{"compound": "Tl hopping along Si³⁺-H(for O)-Si⁴⁺ at a Si(110)/SiO2 interface, model C (across 1: Si-O-Si 123°) with charge +1", "method": "PET-MAD (a learned potential)", "energy change in the hop [eV]": 0.625, "migration barrier [eV]": 0.636}
{"compound": "oxygen on Pt(111) at -3% strain", "method": "PET-MAD (a learned potential)", "O adsorption energy at 1/4 ML [eV]": -1.87, "O adsorption energy from 1/4 to 1/2 ML [eV]": -0.959, "O adsorption energy from 1/2 to 1 ML [eV]": 0.415, "upright O vibration at 1/4 ML [cm⁻¹]": 489}
{"compound": "a Σ17(410) grain boundary in Cu, second form, with its roomy atom taken out", "method": "LDA (CP2K, on a learned potential's structure)", "specific resistance [fΩ m²]": 0.1251}
{"compound": "tin dopant replacing silicon at site 1 of atomic plane 4 (coordinated by 4 Si) at the interface between silicon and amorphous Hf0.50Si0.50, sample 4", "method": "r2SCAN (VASP, relaxed)", "segregation energy from the bulk [eV]": 0.161, "shift of the electron barrier [eV]": 0.00181, "volume added by the dopant [Å³]": 7.59}